Relaxed structures from a DFT study of the Ti vacancy at the I2 stacking fault on (0001) in Ti (P63/mmc)

They can include metastable forms and reference structures, such as a clean host or a free molecule. Learned potentials proposed many of the starting structures, and made any amorphous part.

A guest at one site (Ti119, net moment 0.8 μB), relaxed in r2SCAN:
119
Lattice="8.8077 -5.0851 0 0 10.1703 0 -1.468 -0.8475 23.2781" pbc="T T T"
Ti 5.862 -3.388 2.279
Ti 4.4 -0.854 2.289
Ti 1.455 -0.844 2.279
Ti 7.341 -0.848 2.289
Ti -0.003 1.682 2.279
Ti 2.938 1.697 2.277
Ti 5.865 1.696 2.288
Ti 1.46 4.237 2.289
Ti 4.401 4.231 2.288
Ti 7.346 4.241 2.278
Ti -0.003 6.771 2.279
Ti 2.936 6.781 2.289
Ti 7.344 -2.551 4.599
Ti 4.398 -2.546 4.603
Ti 2.922 -0.007 4.6
Ti 5.867 -0.005 4.608
Ti 1.455 2.534 4.6
Ti 4.397 2.539 4.604
Ti 7.335 2.547 4.597
Ti -0.005 5.082 4.603
Ti 2.929 5.083 4.608
Ti 5.873 5.078 4.597
Ti 1.462 7.635 4.599
Ti -0.003 -0.002 4.665
Ti 5.86 -3.392 6.909
Ti 1.459 -0.851 6.905
Ti 7.332 -0.861 6.939
Ti 4.388 -0.846 6.939
Ti -0.007 1.689 6.905
Ti 2.929 1.691 6.907
Ti 5.873 1.691 6.936
Ti 1.461 4.224 6.939
Ti 4.401 4.24 6.936
Ti 7.328 4.231 6.897
Ti -0.008 6.771 6.909
Ti 2.92 6.78 6.939
Ti 7.306 2.494 9.25
Ti 5.813 5.081 9.25
Ti 4.41 -2.551 9.265
Ti 7.315 -2.515 9.255
Ti 2.972 -0.008 9.258
Ti 5.87 -0.008 9.268
Ti 4.388 2.533 9.264
Ti 1.479 2.578 9.258
Ti -0.004 5.095 9.265
Ti 2.928 5.088 9.268
Ti 1.479 7.592 9.255
Ti 7.332 -4.226 11.618
Ti 2.979 -1.715 11.622
Ti 5.9 -1.704 11.609
Ti 4.396 0.831 11.607
Ti 1.508 0.871 11.638
Ti 7.347 0.879 11.603
Ti 0.004 3.437 11.622
Ti 2.918 3.392 11.607
Ti 5.843 3.373 11.626
Ti 4.435 5.923 11.603
Ti 1.474 5.962 11.609
Ti 0.006 8.463 11.618
Ti 5.886 -3.39 13.934
Ti 1.471 -0.842 13.906
Ti 0.006 1.695 13.906
Ti 2.943 1.699 13.941
Ti 7.352 4.245 13.906
Ti 0.007 6.793 13.934
Ti 4.413 -0.843 13.954
Ti 7.344 -0.84 13.953
Ti 5.881 1.695 13.956
Ti 1.476 4.243 13.954
Ti 4.409 4.245 13.956
Ti 2.944 6.78 13.953
Ti 7.348 -4.238 16.275
Ti 2.932 -1.688 16.276
Ti 5.874 -1.693 16.278
Ti 1.472 0.85 16.276
Ti 7.348 0.847 16.278
Ti 4.411 0.854 16.279
Ti 0.004 3.383 16.276
Ti 2.945 3.393 16.279
Ti 5.886 3.398 16.278
Ti 1.471 5.934 16.278
Ti 4.408 5.94 16.278
Ti 0.004 8.482 16.275
Ti 5.876 -3.389 18.592
Ti 1.47 -0.845 18.59
Ti 4.406 -0.847 18.593
Ti 7.343 -0.847 18.594
Ti 0.003 1.696 18.59
Ti 2.937 1.696 18.594
Ti 5.875 1.698 18.593
Ti 1.469 4.239 18.593
Ti 4.407 4.239 18.593
Ti 7.344 4.24 18.593
Ti 0.003 6.784 18.592
Ti 2.938 6.783 18.594
Ti 7.34 -4.234 20.919
Ti 2.937 -1.692 20.919
Ti 5.869 -1.696 20.919
Ti 1.466 0.847 20.916
Ti 4.407 0.846 20.919
Ti 7.341 0.851 20.916
Ti 0.004 3.39 20.919
Ti 2.936 3.394 20.919
Ti 5.87 3.389 20.92
Ti 1.466 5.931 20.919
Ti 4.407 5.932 20.916
Ti 0.004 8.473 20.919
Ti 5.87 -3.39 23.239
Ti 1.468 -0.848 23.239
Ti 4.403 -0.849 23.244
Ti 7.338 -0.85 23.232
Ti 0 1.695 23.239
Ti 2.936 1.695 23.233
Ti 5.871 1.694 23.239
Ti 1.467 4.238 23.244
Ti 4.402 4.238 23.239
Ti 7.339 4.237 23.236
Ti -0.001 6.778 23.239
Ti 2.933 6.78 23.232

A guest at one site (Ti119), relaxed in r2SCAN:
119
Lattice="8.8077 -5.0851 0 0 10.1703 0 -1.468 -0.8475 23.2781" pbc="T T T"
Ti 5.872 -3.39 2.294
Ti 1.482 -0.841 2.289
Ti 4.389 -0.841 2.288
Ti 7.337 -0.846 2.295
Ti 0.013 1.704 2.289
Ti 5.859 1.704 2.288
Ti 1.466 4.222 2.288
Ti 4.406 4.222 2.288
Ti 7.343 4.239 2.294
Ti 0 6.78 2.294
Ti 2.936 6.777 2.295
Ti 2.936 1.695 2.39
Ti 7.351 -2.56 4.601
Ti 4.413 -2.525 4.601
Ti -0.008 -0.005 4.584
Ti 2.935 -0.001 4.637
Ti 5.878 -0.005 4.585
Ti 1.467 2.542 4.637
Ti 4.403 2.542 4.639
Ti 7.328 2.525 4.601
Ti 0.02 5.084 4.601
Ti 2.935 5.093 4.585
Ti 5.851 5.083 4.601
Ti 1.458 7.646 4.601
Ti 5.871 -3.391 6.933
Ti 7.379 -0.871 6.926
Ti 1.397 -0.837 6.922
Ti 4.474 -0.838 6.921
Ti -0.027 1.629 6.922
Ti 5.896 1.628 6.921
Ti 7.298 4.213 6.925
Ti 1.511 4.293 6.921
Ti 4.358 4.293 6.921
Ti -0.001 6.78 6.933
Ti 2.935 6.826 6.926
Ti 2.935 -0.021 9.192
Ti 1.449 2.553 9.192
Ti 4.419 2.551 9.19
Ti 7.35 -2.559 9.267
Ti 4.41 -2.526 9.267
Ti -0.039 -0.023 9.269
Ti 5.908 -0.022 9.269
Ti 7.327 2.527 9.267
Ti 0.018 5.082 9.267
Ti 2.935 5.128 9.269
Ti 5.852 5.082 9.267
Ti 1.459 7.645 9.267
Ti 7.333 -4.24 11.623
Ti 2.936 -1.679 11.579
Ti 5.878 -1.699 11.623
Ti 7.347 0.845 11.624
Ti 1.474 0.851 11.552
Ti 4.399 0.851 11.553
Ti 0.014 3.382 11.579
Ti 2.936 3.384 11.553
Ti 5.858 3.382 11.578
Ti 1.467 5.94 11.623
Ti 4.405 5.94 11.624
Ti -0.006 8.471 11.623
Ti 7.351 -0.854 13.948
Ti 1.47 -0.837 13.933
Ti 4.405 -0.839 13.932
Ti 0.01 1.691 13.933
Ti 2.935 1.695 13.915
Ti 5.864 1.694 13.933
Ti 1.476 4.234 13.932
Ti 4.399 4.232 13.933
Ti 7.327 4.23 13.947
Ti 2.935 6.793 13.948
Ti 5.873 -3.388 13.961
Ti 0.002 6.78 13.961
Ti 7.344 -4.236 16.278
Ti 2.936 -1.694 16.271
Ti 5.87 -1.692 16.282
Ti 1.471 0.85 16.272
Ti 7.336 0.849 16.28
Ti 4.402 0.85 16.268
Ti 0.001 3.39 16.271
Ti 2.937 3.387 16.268
Ti 5.872 3.39 16.275
Ti 1.47 5.929 16.282
Ti 4.403 5.929 16.28
Ti 0.004 8.479 16.278
Ti 5.873 -3.394 18.598
Ti 1.469 -0.849 18.595
Ti 4.401 -0.844 18.592
Ti 7.345 -0.846 18.596
Ti -0.001 1.697 18.595
Ti 2.939 1.697 18.595
Ti 5.871 1.69 18.594
Ti 1.47 4.233 18.592
Ti 4.399 4.239 18.594
Ti 7.342 4.239 18.593
Ti -0.003 6.783 18.598
Ti 2.94 6.784 18.596
Ti 7.342 -4.236 20.926
Ti 2.935 -1.694 20.925
Ti 5.871 -1.694 20.916
Ti 1.469 0.848 20.923
Ti 4.403 0.849 20.925
Ti 7.34 0.848 20.929
Ti 0 3.389 20.925
Ti 2.937 3.388 20.925
Ti 5.873 3.391 20.915
Ti 1.468 5.931 20.916
Ti 4.404 5.932 20.929
Ti 0.002 8.476 20.926
Ti 5.875 -3.384 23.245
Ti 4.412 -0.852 23.239
Ti 7.336 -0.853 23.245
Ti 5.869 1.702 23.244
Ti 1.468 4.246 23.239
Ti 4.408 4.232 23.244
Ti 7.332 4.233 23.239
Ti 0.007 6.78 23.245
Ti 2.929 6.78 23.245
Ti 1.468 -0.83 23.251
Ti 0.016 1.686 23.251
Ti 2.921 1.686 23.252

A guest at one site (Ti119), relaxed in r2SCAN:
119
Lattice="8.8077 -5.0851 0 0 10.1703 0 -1.468 -0.8475 23.2781" pbc="T T T"
Ti 0.001 0 0.074
Ti 5.869 -3.388 2.271
Ti 7.334 -0.868 2.289
Ti 1.464 -0.846 2.33
Ti 4.39 -0.832 2.289
Ti 0 1.691 2.33
Ti 2.939 1.697 2.271
Ti 5.893 1.7 2.289
Ti 1.474 4.218 2.289
Ti 7.344 4.24 2.33
Ti 4.419 4.253 2.289
Ti 0 6.777 2.271
Ti 2.915 6.785 2.289
Ti 7.285 -2.562 4.595
Ti 4.381 -2.53 4.593
Ti 5.871 0 4.594
Ti 2.946 0.057 4.595
Ti 1.522 2.523 4.595
Ti 7.384 2.506 4.595
Ti 4.426 2.555 4.593
Ti -0.001 5.06 4.593
Ti 2.936 5.085 4.594
Ti 5.862 5.142 4.595
Ti 1.424 7.589 4.595
Ti 5.867 -3.388 6.933
Ti 7.334 -0.861 6.916
Ti 1.471 -0.85 6.874
Ti 4.394 -0.838 6.916
Ti 0 1.699 6.874
Ti 2.94 1.697 6.933
Ti 5.884 1.697 6.916
Ti 1.472 4.224 6.916
Ti 4.412 4.247 6.916
Ti 7.336 4.235 6.875
Ti 0 6.775 6.933
Ti 2.922 6.782 6.916
Ti -0.001 -0.001 9.123
Ti 4.408 -2.546 9.256
Ti 7.35 -2.543 9.253
Ti 2.929 -0.011 9.253
Ti 5.87 -0.001 9.252
Ti 1.455 2.542 9.253
Ti 4.397 2.539 9.256
Ti 7.333 2.552 9.253
Ti -0.001 5.091 9.256
Ti 2.934 5.084 9.252
Ti 5.876 5.075 9.253
Ti 1.473 7.637 9.253
Ti 7.346 -4.242 11.583
Ti 2.945 -1.699 11.61
Ti 5.875 -1.696 11.604
Ti 1.463 0.845 11.582
Ti 4.402 0.847 11.604
Ti 7.341 0.85 11.603
Ti 0.001 3.4 11.61
Ti 2.934 3.389 11.604
Ti 5.865 3.386 11.611
Ti 1.469 5.936 11.604
Ti 4.407 5.932 11.603
Ti 0 8.483 11.583
Ti 5.879 -3.394 13.939
Ti 1.466 -0.846 13.936
Ti 4.406 -0.849 13.95
Ti 7.341 -0.844 13.948
Ti 0 1.693 13.936
Ti 2.929 1.691 13.94
Ti 5.869 1.694 13.948
Ti 1.468 4.241 13.95
Ti 4.402 4.236 13.948
Ti 7.342 4.239 13.938
Ti 0 6.789 13.939
Ti 2.94 6.78 13.948
Ti 7.341 -4.237 16.281
Ti 2.934 -1.692 16.283
Ti 5.87 -1.697 16.281
Ti 1.466 0.846 16.277
Ti 4.405 0.848 16.282
Ti 7.341 0.85 16.279
Ti 0.002 3.387 16.283
Ti 2.936 3.391 16.282
Ti 5.873 3.391 16.285
Ti 1.465 5.932 16.281
Ti 4.407 5.932 16.279
Ti 0.001 8.476 16.281
Ti 5.874 -3.391 18.6
Ti 1.467 -0.848 18.601
Ti 4.404 -0.848 18.604
Ti 7.34 -0.846 18.594
Ti -0.001 1.694 18.601
Ti 2.934 1.694 18.594
Ti 5.871 1.696 18.601
Ti 1.468 4.238 18.604
Ti 4.405 4.236 18.601
Ti 7.34 4.238 18.605
Ti 0 6.783 18.6
Ti 2.937 6.78 18.594
Ti 7.34 -4.254 20.94
Ti 2.934 -1.7 20.93
Ti 5.877 -1.695 20.929
Ti 7.34 0.84 20.923
Ti 1.475 0.851 20.923
Ti 4.401 0.852 20.93
Ti -0.005 3.39 20.93
Ti 2.938 3.386 20.93
Ti 5.886 3.399 20.94
Ti 1.471 5.937 20.929
Ti 4.397 5.936 20.923
Ti -0.014 8.483 20.94
Ti 5.886 -3.396 23.243
Ti 1.456 -0.856 23.244
Ti 4.404 -0.847 23.25
Ti 7.34 -0.843 23.249
Ti -0.013 1.689 23.244
Ti 2.932 1.693 23.25
Ti 5.871 1.711 23.243
Ti 1.469 4.238 23.25
Ti 4.417 4.229 23.243
Ti 0.002 6.796 23.243
Ti 2.94 6.778 23.249

A guest at one site (Ti119), relaxed in r2SCAN:
119
Lattice="8.8077 -5.0851 0 0 10.1703 0 -1.468 -0.8475 23.2781" pbc="T T T"
Ti 2.936 0.003 0.007
Ti 1.47 2.541 0.007
Ti 4.401 2.541 0.007
Ti 5.871 -3.39 2.28
Ti 7.36 -0.859 2.278
Ti 1.417 -0.825 2.282
Ti 4.455 -0.825 2.282
Ti -0.006 1.639 2.282
Ti 5.877 1.639 2.282
Ti 7.319 4.226 2.278
Ti 1.513 4.27 2.282
Ti 4.358 4.27 2.282
Ti 0 6.78 2.28
Ti 2.936 6.803 2.278
Ti 2.935 0.005 4.541
Ti 1.472 2.54 4.541
Ti 4.398 2.539 4.541
Ti 7.352 -2.554 4.584
Ti 4.405 -2.526 4.584
Ti -0.007 -0.004 4.604
Ti 5.877 -0.005 4.604
Ti 7.326 2.531 4.584
Ti 0.015 5.078 4.584
Ti 2.935 5.092 4.604
Ti 5.855 5.079 4.584
Ti 1.465 7.644 4.584
Ti 2.934 1.694 6.808
Ti 5.871 -3.391 6.908
Ti 1.479 -0.843 6.913
Ti 4.39 -0.843 6.914
Ti 7.335 -0.846 6.916
Ti 0.01 1.702 6.913
Ti 5.86 1.702 6.913
Ti 1.465 4.224 6.914
Ti 4.404 4.224 6.913
Ti 7.342 4.239 6.916
Ti -0.001 6.779 6.908
Ti 2.935 6.775 6.916
Ti 2.935 0.008 9.241
Ti 1.474 2.538 9.241
Ti 4.396 2.538 9.24
Ti 4.405 -2.543 9.252
Ti 7.338 -2.544 9.251
Ti -0.005 -0.003 9.26
Ti 5.877 -0.004 9.259
Ti 7.34 2.541 9.252
Ti 0 5.086 9.252
Ti 2.935 5.092 9.259
Ti 5.871 5.086 9.252
Ti 1.466 7.626 9.251
Ti 7.339 -4.238 11.607
Ti 2.936 -1.691 11.603
Ti 5.873 -1.694 11.609
Ti 1.47 0.849 11.604
Ti 4.404 0.849 11.601
Ti 7.342 0.846 11.609
Ti 0.003 3.388 11.603
Ti 2.937 3.389 11.601
Ti 5.87 3.389 11.604
Ti 1.469 5.934 11.609
Ti 4.404 5.935 11.609
Ti -0.001 8.475 11.607
Ti 1.469 -0.849 13.95
Ti 4.401 -0.845 13.945
Ti -0.001 1.697 13.95
Ti 2.939 1.697 13.948
Ti 5.872 1.692 13.948
Ti 1.469 4.234 13.945
Ti 4.401 4.239 13.948
Ti 7.342 4.239 13.948
Ti 5.873 -3.393 13.952
Ti 7.345 -0.847 13.951
Ti -0.002 6.783 13.952
Ti 2.939 6.785 13.951
Ti 7.342 -4.236 16.289
Ti 2.935 -1.694 16.288
Ti 5.871 -1.694 16.28
Ti 1.469 0.848 16.289
Ti 4.404 0.849 16.288
Ti 7.34 0.848 16.292
Ti 0.001 3.389 16.288
Ti 2.937 3.389 16.288
Ti 5.873 3.391 16.279
Ti 1.469 5.932 16.28
Ti 4.405 5.933 16.292
Ti 0.003 8.477 16.289
Ti 5.875 -3.384 18.607
Ti 4.412 -0.851 18.6
Ti 7.336 -0.852 18.607
Ti 1.468 -0.83 18.615
Ti 0.015 1.687 18.615
Ti 2.921 1.687 18.615
Ti 5.87 1.701 18.607
Ti 1.469 4.246 18.6
Ti 4.408 4.233 18.607
Ti 7.333 4.233 18.601
Ti 0.007 6.779 18.607
Ti 2.93 6.779 18.607
Ti 7.353 -4.228 20.927
Ti 2.922 -1.688 20.927
Ti 5.869 -1.693 20.936
Ti 7.34 0.848 20.934
Ti 4.392 0.857 20.927
Ti -0.001 3.374 20.927
Ti 2.938 3.375 20.927
Ti 5.876 3.392 20.935
Ti 1.468 5.929 20.936
Ti 4.404 5.933 20.934
Ti 0.015 8.482 20.927
Ti 1.468 0.848 21.032
Ti 2.944 -3.368 23.244
Ti 5.888 -3.408 23.245
Ti 4.406 -0.849 23.226
Ti 5.856 1.677 23.245
Ti -1.445 4.233 23.244
Ti 1.468 4.24 23.226
Ti 4.381 4.233 23.245
Ti 7.337 4.236 23.226
Ti -0.007 6.803 23.245

A guest at one site (Ti119), relaxed in r2SCAN:
119
Lattice="8.8077 -5.0851 0 0 10.1703 0 -1.468 -0.8475 23.2781" pbc="T T T"
Ti 1.466 -0.846 2.229
Ti 0 1.693 2.229
Ti 7.342 4.239 2.23
Ti 5.869 -3.389 2.288
Ti 7.333 -0.868 2.271
Ti 4.389 -0.832 2.27
Ti 2.939 1.697 2.288
Ti 5.893 1.7 2.27
Ti 1.474 4.217 2.27
Ti 4.419 4.254 2.27
Ti 0 6.777 2.288
Ti 2.915 6.785 2.271
Ti 0 0 4.478
Ti 4.406 -2.545 4.577
Ti 7.352 -2.549 4.584
Ti 2.924 -0.009 4.584
Ti 5.871 -0.001 4.579
Ti 1.455 2.536 4.584
Ti 4.4 2.54 4.578
Ti 7.338 2.556 4.584
Ti -0.001 5.089 4.577
Ti 2.935 5.085 4.579
Ti 5.882 5.077 4.584
Ti 1.469 7.641 4.584
Ti 5.863 -3.386 6.92
Ti 4.402 -0.855 6.914
Ti 1.453 -0.84 6.905
Ti 7.345 -0.846 6.915
Ti -0.001 1.678 6.905
Ti 2.943 1.699 6.92
Ti 5.866 1.699 6.915
Ti 1.461 4.239 6.914
Ti 4.404 4.23 6.915
Ti 7.353 4.245 6.904
Ti -0.001 6.77 6.92
Ti 2.94 6.784 6.915
Ti 4.406 -2.544 9.265
Ti 7.34 -2.543 9.257
Ti -0.001 -0.001 9.251
Ti 2.935 -0.001 9.256
Ti 5.871 -0.001 9.254
Ti 1.467 2.543 9.256
Ti 4.4 2.541 9.266
Ti 7.338 2.542 9.256
Ti -0.001 5.087 9.265
Ti 2.934 5.085 9.254
Ti 5.87 5.084 9.256
Ti 1.467 7.628 9.257
Ti 7.339 -4.237 11.611
Ti 2.936 -1.694 11.613
Ti 5.873 -1.694 11.612
Ti 1.468 0.848 11.606
Ti 4.405 0.845 11.612
Ti 7.339 0.85 11.609
Ti 0.001 3.39 11.613
Ti 2.934 3.392 11.612
Ti 5.873 3.391 11.615
Ti 1.469 5.933 11.612
Ti 4.406 5.931 11.609
Ti 0 8.474 11.611
Ti 2.934 1.694 13.95
Ti 5.874 -3.391 13.955
Ti 1.467 -0.848 13.954
Ti 4.405 -0.848 13.96
Ti 7.34 -0.845 13.95
Ti -0.001 1.694 13.954
Ti 5.872 1.696 13.956
Ti 1.468 4.238 13.96
Ti 4.405 4.237 13.956
Ti 7.34 4.238 13.958
Ti 0 6.783 13.955
Ti 2.939 6.779 13.95
Ti 7.34 -4.255 16.304
Ti 2.934 -1.699 16.293
Ti 5.878 -1.695 16.293
Ti 7.34 0.84 16.286
Ti 1.475 0.852 16.286
Ti 4.401 0.852 16.293
Ti -0.005 3.391 16.293
Ti 2.939 3.386 16.293
Ti 5.887 3.399 16.304
Ti 1.471 5.938 16.293
Ti 4.398 5.937 16.286
Ti -0.014 8.484 16.304
Ti 5.886 -3.396 18.603
Ti 1.456 -0.855 18.604
Ti 4.405 -0.847 18.611
Ti 7.34 -0.843 18.61
Ti -0.013 1.689 18.604
Ti 2.933 1.693 18.61
Ti 5.871 1.711 18.603
Ti 1.469 4.238 18.611
Ti 4.417 4.229 18.603
Ti 0.002 6.796 18.603
Ti 2.94 6.778 18.61
Ti 7.34 4.238 18.711
Ti 2.922 -1.68 20.928
Ti 5.866 -1.715 20.928
Ti 1.471 0.85 20.908
Ti 7.34 0.844 20.908
Ti 4.425 0.853 20.928
Ti 0.006 3.37 20.928
Ti 2.951 3.405 20.928
Ti 1.448 5.938 20.928
Ti 4.401 5.935 20.908
Ti 7.34 -4.242 20.971
Ti 5.877 3.393 20.971
Ti -0.004 8.478 20.971
Ti 5.822 -3.413 23.234
Ti 7.34 -0.87 23.235
Ti 1.473 -0.793 23.234
Ti 4.404 -0.848 23.235
Ti 0.05 1.672 23.234
Ti 2.956 1.707 23.235
Ti 5.917 1.664 23.234
Ti 1.468 4.238 23.235
Ti 4.4 4.292 23.234
Ti -0.045 6.749 23.234
Ti 2.916 6.792 23.235
